We ran LDA on r2SCAN+rVV10 geometries on a shorted capacitor of polar (Pca21) Hf0.5Zr0.5O2 (001) between Mo(110) electrodes (8 cation planes thick, ordered alloy, bcc Mo strained to fit the film, abrupt single-domain model, polarization counted from cubic fluorite, with Zr in place of all the outermost cations at its top interface, polarized toward the top interface) (remark: not checked against measurements) and found that its top-interface n-type SBH change from its stoichiometric value is 0.65 eV.